{"compound": "rhombohedral LaTi2BiO6", "space_group": "R32", "method": "SevenNet-l3i5 (machine-learned potential)", "remark": "without LO-TO splitting", "top optical phonon [cm-1]": 599}
{"compound": "monoclinic indium monoselenide", "system": "+3.6% (001) biaxial strain, out-of-plane dimension fixed", "method": "PBE+D3(BJ)", "mean electron mass [m_e]": 0.20, "measured": "unstrained InSe (phase not stated): electron mass = 0.143 m_e"}